[r2SCAN+U] ZnCr2TiO6 (zinc chromium titanium oxide) in R3, rhombohedral: density = 5.19 g/cm³, energy above competing phases = 69 meV/atom
[r2SCAN+D4] P2O2F4 in P-1, triclinic: density = 2.36 g/cm³